Calculated properties

the reaction O2* → 2 O* on Ir(111) precovered with 2.9 CH2CHCH2 per nm², 1.03 nm² cell | harmonic transition-state theory on r²SCAN+rVV10//rev-vdW-DF2 (remark: the same calculation in rev-vdW-DF2 missed its lab check on clean surfaces' barriers; any barrier to entering the layer is left out) | log10 of the reaction probability per collision from the gas (300 °C, if the layer doesn't block it): 0.0